AgK₃F₆ (space group P2₁/c, No. 14)
functional: r2SCAN
mean Bader basin volume (K): 19.6 Å³
mean Bader basin volume (Ag): 12.5 Å³
mean Bader basin volume (F): 17.0 Å³

Na3Y2PaSe6 (space group C2/m)
functional: r²SCAN+rVV10
mean Bader basin volume (Na): 9.4 Å³
mean Bader basin volume (Y): 15.5 Å³
mean Bader basin volume (Pa): 22.0 Å³
mean Bader basin volume (Se): 37.2 Å³

NiThPH (space group P4/nmm, No. 129)
functional: r2SCAN
mean Bader basin volume (Th): 20.3 Å³
mean Bader basin volume (Ni): 11.3 Å³
mean Bader basin volume (P): 18.7 Å³
mean Bader basin volume (H): 7.4 Å³

YAg2GaS4 (space group P1)
functional: r2SCAN
mean Bader basin volume (Ag): 21.9 Å³
mean Bader basin volume (Y): 14.7 Å³
mean Bader basin volume (Ga): 12.5 Å³
mean Bader basin volume (S): 27.2 Å³

InAu₈Sb₂ (space group P-1, No. 2)
functional: r2SCAN
mean Bader basin volume (Au): 20.8 Å³
mean Bader basin volume (In): 21.0 Å³
mean Bader basin volume (Sb): 21.4 Å³

C₁₂H₂₆Br₂N₂O₂ (space group P-1, No. 2)
functional: r²SCAN+rVV10
mean Bader basin volume (C): 7.7 Å³
mean Bader basin volume (H): 5.8 Å³
mean Bader basin volume (O): 16.2 Å³
mean Bader basin volume (N): 9.8 Å³
mean Bader basin volume (Br): 40.5 Å³

CsNaPtSb2 (space group Cmcm)
functional: r²SCAN+rVV10
mean Bader basin volume (Cs): 36.9 Å³
mean Bader basin volume (Na): 10.9 Å³
mean Bader basin volume (Pt): 27.7 Å³
mean Bader basin volume (Sb): 40.4 Å³

Cu5In (space group P-62m)
functional: r2SCAN
mean Bader basin volume (Cu): 12.5 Å³
mean Bader basin volume (In): 15.9 Å³

PdTi₆Ge₂ (space group P-62m, No. 189)
functional: r2SCAN
mean Bader basin volume (Ti): 12.5 Å³
mean Bader basin volume (Pd): 24.9 Å³
mean Bader basin volume (Ge): 24.1 Å³

PdAgF₃ (space group P2₁/m, No. 11)
functional: r2SCAN
mean Bader basin volume (Ag): 18.1 Å³
mean Bader basin volume (Pd): 15.2 Å³
mean Bader basin volume (F): 12.4 Å³

K₂B₂Se₇ (space group C2/c, No. 15)
functional: r²SCAN+rVV10
mean Bader basin volume (K): 21.8 Å³
mean Bader basin volume (B): 6.4 Å³
mean Bader basin volume (Se): 32.2 Å³

La4Mg (space group I4/m)
functional: r2SCAN
mean Bader basin volume (La): 35.4 Å³
mean Bader basin volume (Mg): 29.4 Å³

Ga₉Ir₂Ca (space group P6/mmm, No. 191)
functional: r2SCAN
mean Bader basin volume (Ca): 16.2 Å³
mean Bader basin volume (Ir): 21.3 Å³
mean Bader basin volume (Ga): 17.9 Å³

Ru₂SrSb₂ (space group I4/mmm, No. 139)
functional: r2SCAN
mean Bader basin volume (Sr): 19.3 Å³
mean Bader basin volume (Ru): 21.4 Å³
mean Bader basin volume (Sb): 25.7 Å³

β-copper divanadate (space group C2/c, No. 15)
functional: r2SCAN
mean Bader basin volume (Cu): 10.8 Å³
mean Bader basin volume (V): 7.6 Å³
mean Bader basin volume (O): 15.5 Å³

RbEuO2 (space group R-3m)
functional: r2SCAN
mean Bader basin volume (Rb): 23.9 Å³
mean Bader basin volume (Eu): 15.8 Å³
mean Bader basin volume (O): 16.1 Å³

NpRb₂Br₂Cl₄ (space group I4/mmm, No. 139)
functional: r²SCAN+U
mean Bader basin volume (Rb): 31.0 Å³
mean Bader basin volume (Np): 18.3 Å³
mean Bader basin volume (Br): 40.5 Å³
mean Bader basin volume (Cl): 35.0 Å³

AlZnYCa (space group P4mm, No. 99)
functional: r2SCAN
mean Bader basin volume (Ca): 15.2 Å³
mean Bader basin volume (Y): 17.9 Å³
mean Bader basin volume (Zn): 29.5 Å³
mean Bader basin volume (Al): 33.6 Å³

BiNa₂SbSe₄ (space group I-4m2, No. 119)
functional: r²SCAN+rVV10
mean Bader basin volume (Na): 9.2 Å³
mean Bader basin volume (Bi): 23.4 Å³
mean Bader basin volume (Sb): 22.8 Å³
mean Bader basin volume (Se): 34.4 Å³

SnLa₂S₅ (space group Pbam, No. 55)
functional: r2SCAN
mean Bader basin volume (La): 20.1 Å³
mean Bader basin volume (Sn): 15.2 Å³
mean Bader basin volume (S): 25.3 Å³

Y3Sc3RuBi2 (space group P-62m)
functional: r²SCAN+rVV10
mean Bader basin volume (Y): 18.6 Å³
mean Bader basin volume (Sc): 14.7 Å³
mean Bader basin volume (Ru): 43.6 Å³
mean Bader basin volume (Bi): 42.5 Å³

GaPdMg₂ (space group P6₃/mmc, No. 194)
functional: r2SCAN
mean Bader basin volume (Mg): 7.0 Å³
mean Bader basin volume (Pd): 35.5 Å³
mean Bader basin volume (Ga): 22.2 Å³

Ga₈Pd₃Y₃ (space group C2/m, No. 12)
functional: r2SCAN
mean Bader basin volume (Y): 15.5 Å³
mean Bader basin volume (Pd): 21.6 Å³
mean Bader basin volume (Ga): 17.7 Å³

OsKBr₆ (space group R-3m, No. 166)
functional: r²SCAN+rVV10
mean Bader basin volume (K): 22.8 Å³
mean Bader basin volume (Os): 14.8 Å³
mean Bader basin volume (Br): 34.7 Å³